First-principles data

crystal & system & method & remark & stable charge state at the VBM of amorphous InGaZnO4 [e] & q(EF = E_CBM), a-InGaZnO4 [e] \\
\hline
V_O–2H complex near the a-SiO2/a-InGaZnO4 interface in model 2 & 0.5 Å into the amorphous InGaZnO4 from interface 1 & r2SCAN & one site in one model; shallow levels aren't counted; the passivant doesn't stay bonded at the defect; a nearby site is lower; a lower state of another sort isn't counted; includes a wider rearrangement of the stack & 4 & 2 \\